Calculated properties

Calculations on the reaction ZrI* + F* + HI(g) → ZrI2* + HF(g) at a top Zr atom (originally bonded to 6 F) on non-crystalline ZrF₄ (simulation cell with a 1.39 nm² cross-section parallel to the surface) with r2SCAN+rVV10 (remark: not checked against measurements; one site of one small amorphous model) yield a ΔE_rxn for the ligand-uptake step of 0.75 eV.
Calculations on the reaction Al* + F* + SiBr4(g) → AlBr* + SiFBr3(g) at a top Al atom (originally bonded to 6 F) on sixfold-coordinated site on the α-AlF₃ (011̄2) surface (simulation cell with a 1.92 nm² cross-section parallel to the surface) with RPBE//r2SCAN+rVV10 (remark: not checked against measurements) yield a ΔE_rxn for the ligand-uptake step of 0.02 eV.
With r2SCAN+rVV10, we obtain for the reaction Zr(acac)* + F* + Hacac(g) → Zr(acac)2* + HF(g) at a top Zr atom (originally bonded to 6 F; already out on the surface, 6.4 Å from its lattice site) on fluorinated m-ZrO₂(1̄11) with 18.0 F/nm² (1.33 nm² cell of a rebuilt version of the surface) (remark: not checked against measurements; includes a rearrangement of the surface; the last uptake includes an O atom's return to its site; the surface has many rebuilt forms, and lower ones may exist; the surface is metastable, as it has a lower form) a ΔE_rxn for the ligand-uptake step of -0.76 eV.
Calculations on the reaction SnI* + F* + SiI4(g) → SnI2* + SiFI3(g) at a top Sn atom (originally bonded to 6 F) on SnF₄ surface with (001) orientation (simulation cell with a 1.65 nm² cross-section parallel to the surface) with HSE06-D3(BJ)//r2SCAN+rVV10 (remark: not checked against measurements; a state may be metastable) yield a ΔE_rxn for the ligand-uptake step of 0.06 eV.